GaN(0001), with NH2 on three in four of the top Ga atoms and NH3 on the rest, etch step *Ga + *NH2 + HCl(g) → *Ga-Cl + NH3(g) (HCl turning NH2 into NH3), 1.05 nm² cell by r²SCAN+rVV10 (remark: the polar slab has an unscreened field; the saddle covers only a later part of the step; the saddle may be that of another motion) => Bader charge of the reacting N atom at the transition state -1.27 e, Bader charge of the reacting Cl atom at the transition state -0.80 e, Bader charge of the reacting H atom at the transition state 0.47 e